Computed values

Task: estimate the r2SCAN+rVV10 result for the (001) CdMgS2 surface (P-4m2).
Answer: E_surf 0.80 J/m²

Q: What does r2SCAN give for the (0001) surface of Sr3ZnNb2O9 (P-3m1) (remark: perhaps lowered by a distortion)?
A: The E_surf is 1.13 J/m².

Task: estimate the r2SCAN+rVV10 result for the (011) surface of LiPbCl3 (Cmcm).
Answer: E_surf 0.35 J/m²

Q: What does r2SCAN+rVV10 give for the (001) HgAg2SiTe3Se surface (Cm) (remark: may be polar)?
A: The E_surf is 0.62 J/m².

Task: estimate the r2SCAN result for the (001) surface of MgTeO4 (P21/c).
Answer: E_surf 1.16 J/m²

Q: What does r2SCAN give for the (110) Ti2GdNaO6 surface (Pmn21)?
A: The E_surf is 1.25 J/m².

Q: What does r2SCAN give for the (211) surface of Hf2Ga (I4/mcm)?
A: The E_surf is 1.95 J/m².

Q: What does r2SCAN give for the (211) surface of Y4AuGa12 (Im-3m)?
A: The E_surf is 1.08 J/m².